We ran PET-OMat-S (machine-learned potential) on antimony substituting for bismuth (Sb_Bi) in BiGdO₄ (space group #15) (1 out of 4) and found that its ΔE_sub is -2.02 eV.